Computed values

1. diamond cubic Si, substitutional Zn atom neighboring a substitutional As atom, charge 0, spin 1/2, about Cs symmetry, nucleus: Si with 4 Si at 2.35 to 2.36 Å, 3.81 Å from the atom with the most spin, mean of 2 alike, the lower in isotropic coupling's size of 2 such: DD-PBE0 on HSE06 geometries (remark: the isotropic part lacks core polarization) Si-29 contact hyperfine constant -4.57 MHz, ²⁹Si dipolar hyperfine coupling T (A∥ = a_iso + 2T) -2.40 MHz
2. 4H-SiC, interstitial H neighboring an Al-for-Si substitution, 4H polytype, charge -1, spin 1/2, on the quasi-cubic site of Si, about Cs symmetry, nucleus: Si with 4 C at 1.88 to 1.89 Å, 3.98 Å from the atom with the most spin: DD-PBE0 on HSE06 geometries (remark: this charge is never the stable one; the isotropic part lacks core polarization) Si-29 contact hyperfine constant -30.7 MHz, ²⁹Si dipolar hyperfine coupling T (A∥ = a_iso + 2T) -2.93 MHz
3. β-Si3N4, Si antisite on the N site, charge +2, spin 1/2, on the N site with 3 Si at a mean 1.73 Å, about C1 symmetry, nucleus: Si with 1 N at 1.88 Å and 3 Si at 2.21 to 2.33 Å, part of the defect and with the most spin: DD-PBE0 on HSE06 geometries (remark: the isotropic part lacks core polarization) Si-29 contact hyperfine constant 20.6 MHz, ²⁹Si dipolar hyperfine coupling T (A∥ = a_iso + 2T) -59.2 MHz